We ran PBE on the (11-20) surface of AlCu2InO4 (P-3m1) (6.2 Å film) and found that its CBM depth below vacuum is 4.24 eV.

We ran PBEsol on the (10-10) surface of NiZnGa2 (P-3m1) (10.0 Å film) and found that its calculated energy gap is 0.00 eV.

We ran r2SCAN+rVV10 on a sheet of Sn2Pt2S3Se5 (Pm) (2 layers) (remark: doubtful) and found that its CBM depth below vacuum is 4.90 eV.

We ran r2SCAN+rVV10 on the (11-20) face of wurtzite zinc monosulfide (3.8 Å thick layer) and found that its ionization potential is 6.56 eV. Experiment gives ZnS (phase not stated) an ionisation energy of 7.5 eV.